DFT results

r²SCAN+rVV10 gives the BaNd₂ZnO₅ (112) surface in I4/mcm (remark: 4f levels left out) a valence band maximum below the vacuum level of 5.11 eV.
r²SCAN+U+rVV10 predicts that the (100) surface plane of jacobsite (Mn ferrite) has a valence band maximum below the vacuum level of 5.17 eV.
r²SCAN+rVV10 predicts that the KZnAs (0001) surface in P6₃/mmc has a valence band maximum below the vacuum level of 1.05 eV.
DFT (r2SCAN) gives the (110) surface of Mg(BF4)F in C2/c a valence band maximum below the vacuum level of 10.83 eV.
DFT (r2SCAN) predicts that the Zr₂TiO₆ (110) surface in Pbcn has a valence band maximum below the vacuum level of 6.76 eV.
DFT (r2SCAN) predicts that the Li₂(BF₄)F (111̄) surface in C2/c has a valence band maximum below the vacuum level of 8.70 eV.
r²SCAN+rVV10 gives the Sb₂TeS₂ (100) surface in Pnma a valence band maximum below the vacuum level of 5.45 eV.
DFT (r2SCAN) gives the (110) surface of Ba2CaWO6 in Fm-3m a valence band maximum below the vacuum level of 5.28 eV.
DFT (r2SCAN) gives the (112̄0) surface plane of magnesium orthotellurate (Mg₃TeO₆) in R3̄ a valence band maximum below the vacuum level of 5.78 eV.
DFT (r2SCAN) gives the (100) surface of CaPdF4 in I4/mcm a valence band maximum below the vacuum level of 6.95 eV.
r²SCAN+rVV10 predicts that the (0001) surface of GaSiS3 in P-31m has a valence band maximum below the vacuum level of 6.32 eV.
r²SCAN+rVV10 gives the KHTeOF₄ (001) surface in P2₁ a valence band maximum below the vacuum level of 7.69 eV.
DFT (r2SCAN) gives the Ca₂PN₃ (010) surface in Cmce a valence band maximum below the vacuum level of 2.30 eV.
r²SCAN+U gives the MnRh₂O₄ (100) surface in Fd3̄m a valence band maximum below the vacuum level of 4.30 eV.
DFT (r2SCAN) predicts that the AgIn₂I₃ (001) surface in Pnma has a valence band maximum below the vacuum level of 4.77 eV.
DFT (r2SCAN) gives the (100) surface of SrSc4Si5O17 in P21/m a valence band maximum below the vacuum level of 6.81 eV.
DFT (r2SCAN) gives the (001) surface plane of arsenic pentaselenide (As₂Se₅) in P1̄ a valence band maximum below the vacuum level of 5.75 eV.
DFT (r2SCAN) predicts that the YPaO₄ (112) surface in I4₁/amd has a valence band maximum below the vacuum level of 6.60 eV.
DFT (r2SCAN) predicts that the (21-34) surface of La3ScO6 in R-3 has a valence band maximum below the vacuum level of 4.29 eV.
r²SCAN+rVV10 gives the ordered Y₂Se₂.₅S₀.₅ (100) surface in C2/m a valence band maximum below the vacuum level of 5.19 eV.
DFT (r2SCAN) predicts that the (110) surface of half-Heusler LiMgP in F-43m has a valence band maximum below the vacuum level of 4.82 eV.
DFT (r2SCAN) gives the inverse perovskite Ba₃SiO (100) surface a valence band maximum below the vacuum level of 1.68 eV.
DFT (r2SCAN) predicts that the cadmium gallate spinel (100) surface has a valence band maximum below the vacuum level of 6.04 eV.
r²SCAN+U+rVV10 gives the spinel zinc gallate (100) surface in Fd3̄m a valence band maximum below the vacuum level of 6.35 eV.
DFT (r2SCAN) gives the Bi₄Ta₂O₁₁ (101) surface in P1̄ a valence band maximum below the vacuum level of 5.89 eV.
r²SCAN+rVV10 gives the GeSiS₃ (100) surface in P2₁/c a valence band maximum below the vacuum level of 6.07 eV.
DFT (r2SCAN) gives the Mn₂ScO₅ (110) surface in Cmcm a valence band maximum below the vacuum level of 4.71 eV.
r²SCAN+rVV10 predicts that the Sb₄SiSe₈ (100) surface in F4̄3m has a valence band maximum below the vacuum level of 5.08 eV.
DFT (r2SCAN) predicts that the CdInAsS (112̄0) surface in R3m has a valence band maximum below the vacuum level of 5.48 eV.
r²SCAN+rVV10 gives the (102) surface of BaCdAsF in P4/nmm a valence band maximum below the vacuum level of 3.51 eV.
r²SCAN+U+rVV10 predicts that the TiVO₄ (101) surface in C222₁ has a valence band maximum below the vacuum level of 5.11 eV.
DFT (r2SCAN) gives the SrZn₂Sb₂ (0001) surface in P3̄m1 a valence band maximum below the vacuum level of 4.67 eV.